Computed values

Q: What does r²SCAN give for interstitial C in Ir2Ge5 (C2/c) (remark: with the framework broken)?
A: The C–host binding energy for a single guest atom is -2.82 eV.